Simulation summary

[HISS] dangling bond on a silicon atom with two Si and one O nearest neighbors, in the vicinity of the SiO2/Si(001) interface, 1.2 Å into the Si from interface 1, total charge 0, reaction: Si-F + H2O → Si-OH + HF (remark: one path at one site in one model; an end point may not be fully relaxed; not checked against measurements): initial state (IS) energy with the noninteracting neutral passivated defect and H2O gas molecule as the reference = -0.36 eV, E(TS) w.r.t. isolated passivated site (q = 0) + gas-phase H2O = 1.32 eV, final-state energy minus the summed energies of the separate neutral passivated site and gas-phase H2O molecule = 0.11 eV